Computed values

MoW2S6 (molybdenum tungsten sulfide) (Cm)
functional: r2SCAN
remark: doubtful: it includes the strain energy of another functional's geometry
MoS2–WS2 mixing energy (R3m endmembers as reference): -1.821 meV per atom